Computed values

FrMnSe2 [No. 15] by hybrid DFT (HSE06) -> computed energy gap 1.13 eV
Ba2InCrTe5 [Cmc21] by r2SCAN+rVV10 -> d_NN(In–Te) 2.71 angstrom, d_NN(Cr–Te) 2.78 angstrom, d_NN(Ba–Te) 3.40 angstrom
LiPdAl2 [No. 225] by DFT (r2SCAN) -> ε_2^inter(0.5 eV) 9.3, ε_2^inter(0.75 eV) 8.4, ε_2^inter(1 eV) 8.8, ε_2^inter(1.25 eV) 5.6, ε_2^inter(1.5 eV) 2.2, ε_2^inter(2 eV) 2.0
Y2ZrN3 [No. 139] by DFT (r2SCAN) -> Bader volume averaged over Y sites 12.7 Å3, Bader volume averaged over Zr sites 12.2 Å3, Bader volume averaged over N sites 14.8 Å3
Ga3PSe3 [No. 31] by DFT (r2SCAN) -> K/G 1.58, speed of sound (longitudinal) 4.18 km/s, shear sound velocity 2.45 km/s, Debye sound velocity v_D 2.72 km/s, Debye temp. 282 K, minimum lattice thermal conductivity κ_min 0.61 W/(m·K)
La3Mg2SbO9 [No. 14] by DFT (r2SCAN) -> average Bader charge of La 2.14 e, average Bader charge of Mg 1.75 e, average Bader charge of Sb 3.03 e, average Bader charge of O -1.44 e
CsK2NpO4 [No. 12] by DFT (r2SCAN) -> net magnetic moment μ 0.25 Bohr magnetons per atom
HfPdCu [No. 107] by DFT (r2SCAN) -> elastic stiffness constant C11 206 GPa, elastic stiffness constant C12 153 GPa, elastic stiffness constant C13 117 GPa, elastic stiffness constant C33 301 GPa, elastic stiffness constant C44 65.5 GPa, elastic stiffness constant C66 114 GPa
Ga3Sn5F19 [I4cm] by DFT (r2SCAN) -> V/N 14.9 Å³ per atom
K6PbI8 [No. 225] by r2SCAN shifted to the HSE06 gap + spin-orbit coupling -> refractive index in the long-wavelength limit 1.85, high-frequency relative permittivity 3.43, n(589 nm) 1.93, Abbe no. 13, absorption threshold for vertical transitions at α = 1 μm⁻¹ 3.59 eV, computed absorption edge offset above E_g 0.16 eV
CaMg7Al5 [No. 44] by DFT (r2SCAN) -> incompressibility 52 GPa
Sr3ZnRu2O9 [P21/c] by hybrid DFT (HSE06) -> computed E_g^dir 2.62 eV